Computed values

Within r2SCAN, BaPd2InSb in P4/nmm is found to have an interband ε2 (0.5 eV) of 58, an interband ε2 (0.75 eV) of 39, an interband ε2 (1 eV) of 27, an interband ε2 (1.25 eV) of 20, an interband ε2 (1.5 eV) of 13 and an interband ε2 (2 eV) of 7.4.
Within r2SCAN, Fe2RuSi in Pmmm is found to have a theoretical band gap of 0.00 eV.
Ba2LaAl2As4 in C2/m was studied in r2SCAN+rVV10, where its elastic constant (C11) equals 97.7 GPa, its elastic constant (C12) equals 27.1 GPa, its elastic constant (C13) equals 25.6 GPa, its elastic constant (C22) equals 75.8 GPa, its elastic constant (C23) equals 36.5 GPa and its elastic constant (C33) equals 80.6 GPa.
Within HSE06, C12H38CuN16O12 in P-1 is found to have a sizes of the largest moments within atomic spheres (Cu) of 0.67 μB.
Sc5S7 in C2/m was studied in r2SCAN, where its resistivity times mean free path along worst axis equals 257 ×10⁻¹⁶ Ω m².
Within r2SCAN, Sr4AgGa3 in Pmm2 is found to have an interband ε2 (3 eV) of 6.0 and an interband ε2 (5 eV) of 4.0.
Within r2SCAN, Cs2BaOs3O12 in R-3m is found to have a mean Bader charge (Cs) of 0.91 e, a mean Bader charge (Ba) of 1.69 e, a mean Bader charge (Os) of 2.73 e and a mean Bader charge (O) of -0.98 e.
La5S8 in I-4 was studied in r2SCAN+rVV10, where its states at the Fermi level equals 0.57 per eV per atom.
Within r2SCAN, V2W5Mo5 in C2/m is found to have a nearest neighbours (V–Mo) of 2.67 Å, a nearest neighbours (V–W) of 2.68 Å, a nearest neighbours (Mo–Mo) of 2.70 Å, a nearest neighbours (W–Mo) of 2.70 Å and a nearest neighbours (W–W) of 2.72 Å.
Within r2SCAN, V6Ga2C in I4/mmm is found to have an electrons per atom (filled shells, V 3d) of 3.9, a band centre from the Fermi level (filled shells, V 3d) of -1.79 eV, an electrons per atom (filled shells, Ga 4s) of 1.2, a band centre from the Fermi level (filled shells, Ga 4s) of -7.28 eV, an electrons per atom (filled shells, Ga 4p) of 2.6 and a band centre from the Fermi level (filled shells, Ga 4p) of -2.93 eV.
CaIn2Te4 in Cccm was studied in r2SCAN+rVV10, where its theoretical least direct gap equals 1.43 eV and its theoretical band gap with spin-orbit coupling equals 0.99 eV.
Within r2SCAN, CsNaH2 in P4/nmm is found to have an elastic constant (C11) of 22.2 GPa, an elastic constant (C12) of 19.7 GPa, an elastic constant (C13) of 3.5 GPa, an elastic constant (C33) of 30.0 GPa, an elastic constant (C44) of 6.4 GPa and an elastic constant (C66) of 20.5 GPa.